First-principles data

trigonal ordered Mg0.5Zn0.5S (space group P3m1, no. 156) by PBEsol+D3 (remark: doubtful: it includes the strain energy of another functional's geometry) => formation energy -1.16 eV per atom
GeSb2Te4 (space group R-3m) by LDA (remark: doubtful: it includes the strain energy of another functional's geometry) => formation energy 0.00 eV per atom; vs measured: formation enthalpy -79.14 kJ/mol (layered tetradymite-like, 298 K, silver-saturated, extrapolated from 455-505 K, EMF of galvanic cells)
Sc3IrO (space group R-3c) by PBEsol => formation energy -1.70 eV per atom
tetragonal Rh2Pt3 (space group I4/mmm, no. 139) by HSE06 (remark: doubtful: it includes the strain energy of another functional's geometry) => formation energy 0.00 eV per atom